Within PBEsol, a substitutional Bi impurity at the Sn site (8-fold site) in shandite Co3Sn2S2 (sublattice concentration 1/8) is found to have a density of states within about 0.4 eV of the Fermi level of 0.572 states/eV per atom, a spin polarisation near the Fermi level of 10.68 %, a net spin moment of the cell of 3.512 μB and a largest spin moment on one atom of 0.309 μB.